Crystal, Space group, Case, Functional, Remark, Hole conductivity effective mass (directional harmonic mean) [mₑ]
trigonal ordered Hg0.25Zn0.75S, No. 156, "+1.5% biaxial strain in (0001), no Poisson relaxation", DFT (LDA), -, 0.341
trigonal Zn2NI, No. 156, -, vdW-DF-cx, doubtful: the gap is so narrow that the bands may be inverted, 0.129
rock-salt CsF, Fm-3m, at 3 GPa, DFT (PBEsol), -, 1.544
orthorhombic TaAlLa2O7, No. 65, -, DFT (PBE), doubtful, 1.504